crystal & space group & functional & colour CIELAB (L*) & colour CIELAB (a*) & colour CIELAB (b*) & colour CIELAB (C*) \\
\hline
SrAlF$_{6}$ & R$\bar{3}$m, no. 166 & DFT (r2SCAN) & 31 & 23 & 35 & 42 \\
ZrNbAl$_{6}$ & P4/mmm, no. 123 & DFT (r2SCAN) & 76 & -2 & -3 & 4 \\
Sc$_{4}$SiPSe$_{2}$ & P2/m, no. 10 & DFT (r2SCAN) & 68 & 2 & 6 & 6 \\
YNi$_{4}$B$_{2}$ & P4$_{2}$/mnm, no. 136 & DFT (r2SCAN) & 81 & 2 & 1 & 2 \\
ScHfPSe & R3m, no. 160 & DFT (r2SCAN) & 68 & 8 & 7 & 11 \\
MnRh$_{5}$Al$_{4}$ & P4/mmm, no. 123 & DFT (r2SCAN) & 76 & 2 & 5 & 5 \\
Mg$_{2}$Au$_{2}$Al & P4/mbm, no. 127 & DFT (r2SCAN) & 92 & 3 & 0.00 & 3 \\
V$_{6}$RhAl & Pm$\bar{3}$, no. 200 & DFT (r2SCAN) & 85 & -1 & 4 & 4 \\